DFT results

ZnAu2MgBa, slab model of the (100) surface, ca. 9 Å thick | WC | density of states within about 0.2 eV of the Fermi energy: 0.544 states/eV per atom
hexagonal PbPdLa [No. 189], (10-10) face, d_slab = 20.1 Å | r²SCAN+rVV10 | density of states within about 0.2 eV of the Fermi energy: 0.442 states/eV per atom
rhombohedral SnIn2CaO6 [No. 146], neutral vacancy on the indium sublattice (VIn) (site 1 of 2), supercell size: 30 atoms | HSE06 hybrid DFT (remark: doubtful: the cell, or its vacuum, may be too small for this result) | computed maximum gap around the Fermi energy: 1.485 eV | computed electronic gap between occupied and empty levels: 1.485 eV | maximum spin magnetic moment on a single atom: 0.847 μB
monoclinic Ag2AuPt [No. 12], (010) face, d_slab = 8.5 Å | DFT (PBEsol) | surface energy γ: 1.46 J/m2
Rh3Cr, slab model of the (100) surface, ~8 Å thick, outermost Cr replaced by Pt | DFT (PBEsol) | mean nearest-neighbour (NN) spacing: 2.542 Å | geometric thickness (center to center of the outermost atoms): 5.680 Å | distance from a substituent to the closest unsubstituted atom of the slab: 2.669 Å
orthorhombic NiTaGe [No. 62], (100) face, d_slab = 9.3 Å | N12 | computed band-gap energy: 0.00 eV
AuTeSe [P2/c], neutral Au vacancy (4-fold site), 24-atom cell | r2SCAN meta-GGA | density of states within about 0.4 eV of the Fermi energy: 0.419 states/eV per atom
ZrSnSe4 [P21/m] | TASK (remark: doubtful) | m_e*: 0.90 m₀
triclinic CsGeBrI2 [No. 1], neutral interstitial bromine (Br_i), supercell size: 30 atoms | DFT (PBEsol) | maximum atomic displacement in the host lattice: 1.606 Å
TaCo4Ga3 [I4/mmm], (100) surface, 4.1 Å film | PBEsol+SOC (remark: doubtful: it includes the strain energy of another functional's geometry) | surface energy γ: 1.99 J/m2
rhombohedral Al2Pt4LaMg [No. 166], (11-20) face, d_slab = 6.4 Å | HSE06 hybrid DFT | computed band-gap energy: 0.00 eV
CuAgGeS3 [P1] | HSE06 hybrid DFT | computed band-gap energy: 0.70 eV
tetragonal CoRh4 [No. 87], (110) face, d_slab = 4.2 Å | vdW-DF-C09 | work function φ: 4.52 eV
hexagonal Sn5NiY3 [No. 189] | HSE06 hybrid DFT (remark: doubtful: it includes the strain energy of another functional's geometry) | formation energy per atom: -0.61 eV atom⁻¹
orthorhombic GdSeO3Cl [No. 62], nitrogen-for-oxygen substitution (NO) (2-fold site), 1-in-12 replacement | rMS-RPBEl (remark: doubtful: it includes the strain energy of another functional's geometry) | substitution energy: 4.61 eV
trigonal Pd2ZrBaSb2 [No. 164], (11-20) face, d_slab = 4.6 Å | HSE06 hybrid DFT (remark: doubtful: it includes the strain energy of another functional's geometry) | surface energy γ: 0.85 J/m2